Computed values

an adlayer of Cp on Mo/Si-terminated tetragonal MoSi2(110) (cell cross-section 1.61 nm^2) was studied in rev-vdW-DF2 (remark: not checked against measurements), where its mean formation energy per adsorbate (4.3 per nm², against CH4(g) and H2(g)) equals 5.50 eV.

Within RPBE//rev-vdW-DF2, Cp/Rh(100) (cell cross-section 1.82 nm^2) (remark: not checked against measurements) is found to have a mean formation energy per adsorbate (0.6 per nm², against CH4(g) and H2(g)) of 5.06 eV, a mean formation energy per adsorbate (1.1 per nm², against CH4(g) and H2(g)) of 5.10 eV, a mean formation energy per adsorbate (1.7 per nm², against CH4(g) and H2(g)) of 5.16 eV, a mean formation energy per adsorbate (2.2 per nm², against CH4(g) and H2(g)) of 5.24 eV, a mean formation energy per adsorbate (2.8 per nm², against CH4(g) and H2(g)) of 5.33 eV and a mean formation energy per adsorbate (3.3 per nm², against CH4(g) and H2(g)) of 5.96 eV.

Al/Ru-terminated RuAl(110) with an adlayer of I atoms (cell cross-section 1.01 nm^2) was studied in RPBE//rev-vdW-DF2 (remark: not checked against measurements), where its mean formation energy per adsorbate (6.9 per nm², against I2(g)) equals -1.22 eV, its mean formation energy per adsorbate (7.9 per nm², against I2(g)) equals -1.05 eV and its mean formation energy per adsorbate (8.9 per nm², against I2(g)) equals -0.72 eV.

Within rev-vdW-DF2, P atoms adsorbed on the η2-phase CuAl (001) surface, Al/Cu-terminated, in the b < c < a cell setting (cell cross-section 1.23 nm^2) (remark: not checked against measurements; the surface itself rearranges; may be far too high, as forms that rebuild the surface were set aside) is found to have a mean formation energy per adsorbate (10.6 per nm², against PH3(g) and H2(g)) of -0.58 eV and a mean formation energy per adsorbate (13.0 per nm², against PH3(g) and H2(g)) of -0.47 eV.

a layer of adsorbed methylcyclopentadienyl on Ir(100) (cell cross-section 1.19 nm^2) was studied in RPBE//rev-vdW-DF2 (remark: not checked against measurements; a forced packing, past saturation), where its mean formation energy per adsorbate (4.2 per nm², against CH4(g) and H2(g)) equals 7.41 eV.

Within rev-vdW-DF2, N overlayer of adatoms on Al-terminated Ni2Al3(10-11) (cell cross-section 1.21 nm^2) (remark: not checked against measurements; the surface itself rearranges) is found to have a mean formation energy per adsorbate (10.8 per nm², against N2(g)) of -1.46 eV.

Within optB88-vdW//rev-vdW-DF2, an adlayer of Me-amd on Al/Cu-terminated θ-CuAl2(101) (1.41 nm² cell, Me-amd: N,N'-dimethylacetamidinate) (remark: not checked against measurements) is found to have a mean formation energy per adsorbate (0.7 per nm², against CH4(g), NH3(g) and H2(g)) of 2.67 eV, a mean formation energy per adsorbate (1.4 per nm², against CH4(g), NH3(g) and H2(g)) of 2.61 eV and a mean formation energy per adsorbate (4.3 per nm², against CH4(g), NH3(g) and H2(g)) of 3.33 eV.

Within optB88-vdW//rev-vdW-DF2, an adlayer of acac on Pt(111) (1.29 nm² cell, acac: acetylacetonate) (remark: not checked against measurements; at best metastable in rev-vdW-DF2; a forced packing, past saturation) is found to have a mean formation energy per adsorbate (7.0 per nm², against CH4(g), H2O(g) and H2(g)) of 5.97 eV.

Within RPBE//rev-vdW-DF2, a CHC adlayer on Al-terminated D0₂₃ ZrAl3(110) (cell cross-section 1.47 nm^2) (remark: not checked against measurements; the surface itself rearranges; lies above a mixture of thinner and denser layers in rev-vdW-DF2) is found to have a mean formation energy per adsorbate (10.9 per nm², against CH4(g) and H2(g)) of 4.08 eV.

Within r²SCAN+rVV10//rev-vdW-DF2, an adlayer of HfCp on Hf/N-terminated HfN(100) (1.54 nm² cell) (remark: not checked against measurements; lies above a mixture of thinner and denser layers in rev-vdW-DF2; may be too high, as it was run without spin) is found to have a mean formation energy per adsorbate (1.3 per nm², against Hf(s), CH4(g) and H2(g)) of 5.10 eV, a mean formation energy per adsorbate (1.9 per nm², against Hf(s), CH4(g) and H2(g)) of 4.80 eV and a mean formation energy per adsorbate (3.2 per nm², against Hf(s), CH4(g) and H2(g)) of 4.63 eV.

Within RPBE//rev-vdW-DF2, an adlayer of TiCp on Si/Ti-terminated Ti5Si3(0001) (1.44 nm² cell) (remark: not checked against measurements; the program warned about an electronic state) is found to have a mean formation energy per adsorbate (0.7 per nm², against Ti(s), CH4(g) and H2(g)) of 4.40 eV, a mean formation energy per adsorbate (1.4 per nm², against Ti(s), CH4(g) and H2(g)) of 4.61 eV and a mean formation energy per adsorbate (2.8 per nm², against Ti(s), CH4(g) and H2(g)) of 4.80 eV.